Q: What does HSE06 ΔSCF on r2SCAN+rVV10 geometries give for a Cl atom (in Cl4Ta; bonded to Ta; one of 2 alike) of the adsorbed product of the step O-H* + TaCl5 → O-TaCl4* + HCl on a-HfO$_{2}$ (6.7 OH/nm²) (coverage 0.84 per nm²) (remark: its lab check passed, but had no case like this; one small patch, and a learned potential made the glass; the product may have lower forms)?
A: The core-level Cl 2p3/2 binding energy (from the vacuum level of the adsorbate-free surface, calibrated to one measured line) is 203.52 eV.

Task: estimate the r2SCAN ΔSCF on r2SCAN+rVV10 geometries result for a Cl atom (in AlCl; bonded to Al) of the adsorbed product of the step O-H* + O-AlCl2* → (O)2AlCl* + HCl (earlier: AlCl3 monomer binds at O-H and loses Cl as HCl) on α-cristobalite SiO2(101) with 4.9 single silanols per nm² (coverage 0.61 per nm²) (remark: its lab check passed, but had no case like this; the product may have lower forms).
Answer: core-level Cl 2p3/2 binding energy (from the vacuum level of the adsorbate-free surface, calibrated to one measured line) 204.94 eV

Q: What does HSE06 ΔSCF on r2SCAN+rVV10 geometries give for a Cl atom (in Cl3Hf; bonded to Hf; Cl-Hf 2.30 Å) of the adsorbed product of the step S-H* + HfCl4 → S-HfCl3* + HCl on Ge(100)-(2×1), with one SH and one H on each dimer, and every SH on the same side of the row (coverage 0.78 per nm²) (remark: its lab check passed, but had no case like this; the product may have lower forms)?
A: The core-level Cl 2p3/2 binding energy (from the vacuum level of the adsorbate-free surface, calibrated to one measured line) is 204.36 eV.

Task: estimate the PBEsol ΔSCF on r2SCAN+rVV10 geometries result for a surface Cl atom (bonded to Al of the adsorbate; 3.0 Å above the adsorbate-free surface's top heavy atom) beside reacted AlMe2(OiPr) (split into C4H10AlClO (with Cl from the slab, with no bond to the surface) and CH3 (on Si)) on Si(111), with one Cl on each top Si atom (coverage 0.87 per nm²) (remark: its lab check passed, but had no case like this; other products may be lower).
Answer: core-level Cl 2p3/2 binding energy (from the vacuum level of the adsorbate-free surface, calibrated to one measured line) 204.42 eV

Q: What does r2SCAN ΔSCF on r2SCAN+rVV10 geometries give for a Cl atom (bonded to Mo, and to C of the surface) of intact adsorbed MoO2Cl2 on clean diamond(100)-(2×1) surface with symmetric dimers (coverage 0.99 per nm²) (remark: its lab check passed, but had no case like this; partly dissociated, with a bond stretched by over 18%)?
A: The core-level Cl 2p3/2 binding energy (from the vacuum level of the adsorbate-free surface, calibrated to one measured line) is 205.59 eV.

Task: estimate the r2SCAN ΔSCF on r2SCAN+rVV10 geometries result for a Cl atom (in Cl4W; bonded to W, and to Ru of the surface; one of 3 alike) of reacted WCl6 (split into Cl4W (on Ru) and 2 × Cl (on Ru)) on pristine ruthenium (0001) substrate (coverage 0.99 per nm²) (remark: its lab check passed, but had no case like this; other products may be lower).
Answer: core-level Cl 2p3/2 binding energy (from the Fermi level, calibrated to one measured line) 198.82 eV

Task: estimate the HSE06 ΔSCF on r2SCAN+rVV10 geometries result for a Cl atom (in Cl3Ti; bonded to Ti, and to Zr of the surface; Cl-Ti 2.36 Å, Cl-surface Zr 2.72 Å) of the adsorbed product of the step O-H* + TiCl4 → O-TiCl3* + HCl on hydroxylated monoclinic ZrO2(-111), with 4.5 bridging OH per nm² (coverage 0.75 per nm²) (remark: its lab check passed, but had no case like this; the product may have lower forms).
Answer: core-level Cl 2p3/2 binding energy (from the vacuum level of the adsorbate-free surface, calibrated to one measured line) 203.96 eV

Task: estimate the HSE06 ΔSCF on r2SCAN+rVV10 geometries result for a Cl atom (in Cl3Ga; bonded to Ga; accepting an H bond from O; one of 6 alike) of reacted Ga2Cl6 (split into 2 × Cl3Ga (on O)) on hydroxylated α-Al2O3(0001), with 15.3 bridging OH per nm² (coverage 0.73 per nm²) (remark: its lab check passed, but had no case like this; other products may be lower).
Answer: core-level Cl 2p3/2 binding energy (from the vacuum level of the adsorbate-free surface, calibrated to one measured line) 203.19 eV

Task: estimate the HSE06 ΔSCF on r2SCAN+rVV10 geometries result for a Cl atom (bonded to Si; accepting 2 H bonds from N; one of 2 alike) of intact adsorbed SiCl4 on (NH$_{2}$ + H)/AlN(10$\bar{1}$0) (one Al-NH$_{2}$ bond per top Al, one N-H bond per top N) (coverage 1.08 per nm²) (remark: its lab check passed, but had no case like this).
Answer: core-level Cl 2p3/2 binding energy (from the vacuum level of the adsorbate-free surface, calibrated to one measured line) 202.41 eV

Task: estimate the r2SCAN ΔSCF on r2SCAN+rVV10 geometries result for a Cl atom (in Cl3Zr; bonded to Zr, and to La of the surface; accepting 2 H bonds from O; one of 2 alike) of the adsorbed product of the step O-H* + ZrCl4 → O-ZrCl3* + HCl on hydroxylated (0001) surface of hexagonal La$_{2}$O$_{3}$ with 10.0 OH groups per nm² (coverage 0.83 per nm²) (remark: its lab check passed, but had no case like this; one of several forms of this termination; the surface is metastable, as it has a lower form; the product may have lower forms; a little less sure, as it converged slowly).
Answer: core-level Cl 2p3/2 binding energy (from the vacuum level of the adsorbate-free surface, calibrated to one measured line) 202.25 eV

Q: What does PBEsol ΔSCF on r2SCAN+rVV10 geometries give for a Cl atom (bonded to Si) of intact adsorbed SiMe2Cl2 on bare Ir(111) (coverage 0.98 per nm²) (remark: its lab check passed, but had no case like this; at best metastable, as a reacted form is lower; the hole is probably overscreened in this small cell; a charge-transfer final state, so the main line may lie higher)?
A: The core-level Cl 2p3/2 binding energy (from the Fermi level, calibrated to one measured line) is 199.73 eV.

Q: What does r2SCAN ΔSCF on r2SCAN+rVV10 geometries give for a Cl atom (in Cl3Si; bonded to Si, and to Pt of the surface) of reacted SiHCl3 (split into Cl3Si (on Pt) and H (on Pt)) on pristine platinum (111) substrate (coverage 0.94 per nm²) (remark: its lab check passed, but had no case like this; other products may be lower)?
A: The core-level Cl 2p3/2 binding energy (from the Fermi level, calibrated to one measured line) is 198.65 eV.